Calculated properties

## a-InGaZnO$_{4}$ obtained at a quenching rate of 3 K ps⁻¹, O atom (neighbours Zn at 1.94 Å (which has 4 O), Zn at 1.96 Å (5 O), In at 2.30 Å (5 O); 2.32 Å from the defect) at interstitial H (charge 0; as H on metal; nearest metals Zn at 1.8 Å, Zn at 1.9 Å, Ga at 2.5 Å, Zn at 2.8 Å and Ga at 3.2 Å)
r2SCAN meta-GGA results
remark: a learned potential made the glass; the structure isn't a minimum in HSE06; this form is never the stable one in HSE06
atomic s spin population ρ$_{s}$ in the PAW sphere: 0.006 electrons
atomic p spin population (PAW sphere): 0.167 electrons